First-principles data

## tetragonal Cs2ClBr (P4/mmm)
PBEsol+D3(BJ) results
average volume per atom: 34 Å^3/atom

## monoclinic TiV2NbO8 (Pm), -1.5% strain applied along the [001] axis
PET-OMat-S (machine-learned potential) results
remark: doubtful: it relaxed to a cell whose proportions differ from the given one's by over 8%
E_strained − E_unstrained: 0.380 meV/atom
applied uniaxial stress (σ > 0 for tension): -0.453 GPa

## orthorhombic HFeS2 (Cmcm), pressurized to 9 GPa
DFT-PBEsol results
remark: doubtful
longest H–neighbour distance in the first coordination sphere: 1.585 Å
(V − V0)/V0: -6.679 %

## hexagonal HfMn (P-6m2)
DFT-PBE results
formation enthalpy: 0.2 eV atom⁻¹